fluorine-passivated Si(100)-2×1 surface with one fluorine atom on each dimer atom, etch step (*Si)2(*SiF)SiF + Cl2(g) → (*Si)2SiClF + *SiClF (Cl2 breaking the Si-Si dimer bond), simulation box with 1.18 nm² in-plane area; r²SCAN+rVV10 (remark: so low a frequency is only rough); lower limit on the imaginary-mode frequency ν<sub>i</sub> at the saddle point: 94 cm-1
Ge(001) surface with a 2×1 surface unit cell and H termination, reaction Ge2H6(g) + H* → GeH3* + GeH4(g) (exchange with a surface group; the molecule's Ge atom gives one of its own H atoms to the leaving group, and takes the surface's) at a surface Sn atom next to Ge, slab model with a 2.56 nm² lateral cell; r²SCAN+rVV10; minimum possible magnitude of the imaginary frequency at the saddle point: 236 cm-1
α-cristobalite SiO<sub>2</sub>(101) surface with 4.9 single silanol groups/nm², reaction O-BBr2* + H2O → O-BBr(OH)* + HBr (co-reactant's ligand exchange; following O-H* + BBr3 → O-BBr2* + HBr; the grafted B is bonded to one O of the surface), simulation box cross-sectional area: 1.63 nm2; r²SCAN+rVV10 (remark: so low a frequency is only rough); lower limit on ν<sub>i</sub> of the TS imaginary mode: 163 cm-1
(001) surface of monoclinic HfO<sub>2</sub>, hydroxylated with 7.6 bridging OH per nm², reaction O-Zr(NMe2)3* + H2O → O-Zr(NMe2)2(OH)* + HNMe2 (co-reactant's ligand exchange; following O-H* + Zr(NMe2)4 → O-Zr(NMe2)3* + HNMe2; the grafted Zr is bonded to two O and one OH of the surface), simulation box cross-sectional area: 1.06 nm2; r²SCAN+rVV10 (remark: so low a frequency is only rough); lower limit on ν<sub>i</sub> of the TS imaginary mode: 128 cm-1